Calculated properties

According to SevenNet-0 (machine-learned potential), wurtzite InAs (P63mc) (biaxially strained by -0.5% in the (0001) plane) has a lowest q = 0 optical phonon frequency ν_opt (minus sign if imaginary) of 43.29 cm^-1.
At the MACE-MPA-0 (machine-learned potential) level, InAlN2 (P3m1) (+1.5% uniaxial strain along [0001], other dimensions held) (remark: without LO-TO splitting) shows a highest Γ-point phonon frequency of 684 cm^-1.
According to DFT-PBE, a 2D form of ordered Zr0.5Ti0.5SSe (+2% uniaxial strain along the shortest lattice vector, other dimensions fixed) (remark: doubtful) has an E_vac − E_CBM of 5.42 eV.
According to DFT-PBE, ordered Sc0.5Al0.5N (P3m1) (under biaxial strain of +3% in the (0001) plane, other dimensions fixed) has an E_strain of 24.26 meV atom⁻¹ and a mean biaxial stress (tension positive) of 9.899 GPa.
According to DFT (LDA), Cs4SnTeS3 (Imm2) (Cm order with 33% unlike pairs) (remark: doubtful: it includes the strain energy of another functional's geometry) has a ΔE relative to the R3m configuration of -4.517 meV atom⁻¹.
At the PET-MAD-S 1.6 (machine-learned potential) level, Al6 Nb1 Ti1 (Cmmm) (remark: without LO-TO splitting) shows a highest Γ-point phonon frequency of 365 cm^-1.
At the DFT-PBEsol level, Ca2 Hf1 O6 Ru1 (I4/m) (in the Sr2HfRuO6 lattice) shows an average DOS within approximately ±0.2 eV of the Fermi level of 0.298 states/eV per atom, a spin polarisation near the Fermi level of -98.16 % and a maximum spin magnetic moment on a single atom of 1.398 μB.
At the DFT-PBE level, Cd1 In2 O6 Zn2 (R3m) (biaxially strained by -0.8% in the (11-20) plane) shows a direction-averaged hole mass m_h (harmonic mean) of 1.087 m_0.